First-principles data

Q: What does DFT-HSE06 give for monoclinic Mg2SiGeP2As2 [C2, monoclinic]?
A: The Si–neighbour distance averaged over the 4 closest atoms is 2.300 Å and the Ge–neighbour distance averaged over the 4 closest atoms is 2.382 Å.

Q: What does DFT-PBEsol give for triclinic Co2Pt3NiCuAu [P-1, triclinic]?
A: The average volume per atom is 13 Å^3/atom.

Task: estimate the MS-PBEl result for the point defect Hf_Ti (site 2 of 2) in rhombohedral Al4Ti3C6 [R-3m, rhombohedral] (1/12 substitution).
Answer: density of states N(E) averaged over approximately E_F ± 0.4 eV 0.154 states/eV per atom

Q: What does DFT-r2SCAN give for orthorhombic BaZnO2 (010) [Pna2_1, orthorhombic] (7.3 Å thick layer)?
A: The ionization energy is 4.2 eV.